r²SCAN run on amorphous 73.4SiO2·23.4Al2O3·3.2Y2O3 (remark: a learned potential made the glass) finished: static dielectric constant ε0 = 5.37
r²SCAN run on a-Zr0.57Si0.43O1.172N0.552 (remark: a learned potential made the glass) finished: static dielectric constant ε0 = 17.2